DFT results

Crystal; Symmetry; Functional; Result
Gd2MgRhO6; P21/c; r2SCAN; "average QTAIM charge of Gd 2.16 e; average QTAIM charge of Mg 1.75 e; average QTAIM charge of Rh 1.57 e; average QTAIM charge of O -1.28 e"
Hf3Fe2Pd; P4/mmm, tetragonal; r2SCAN; "average QTAIM charge of Hf 1.33 e; average QTAIM charge of Fe -1.28 e; average QTAIM charge of Pd -1.44 e"